When PdAl4Ge (I4_1/amd, no. 141) is calculated with r²SCAN, the shear modulus is 42.1 GPa, the Young's modulus E is 110 GPa, the Poisson's ratio (μ) is 0.31, the calculated density is 4.46 g/cm3, the bulk modulus is 95.4 GPa and the universal anisotropic index is 1.0.